According to r²SCAN+U, orthorhombic AsFeO5Zn [P2_12_12_1, No. 19] has an enthalpy of formation of -1.56 eV/atom. According to r²SCAN, orthorhombic CoIIn2O8 [Cmmm, No. 65] has an enthalpy of formation of -1.10 eV/atom. At the r²SCAN level, orthorhombic CuKS3Zr [Cmcm, No. 63] shows an enthalpy of formation of -1.49 eV/atom. At the r²SCAN level, MoPd5Au4 [P4/mmm] shows an enthalpy of formation of -0.09 eV/atom. At the r²SCAN+rVV10 level, monoclinic Br8CeNa2Pb [P2/m, No. 10] shows an enthalpy of formation of -1.55 eV/atom. According to r²SCAN+rVV10, trigonal Cs3H6RbTl2 [P-3m1, No. 164] has an enthalpy of formation of -0.22 eV/atom. At the r²SCAN level, tetragonal CoRh5 [P4/mmm, No. 123] shows an enthalpy of formation of 0.02 eV/atom. According to r²SCAN, monoclinic Ca3MgNi [C2/m, No. 12] has an enthalpy of formation of -0.04 eV/atom.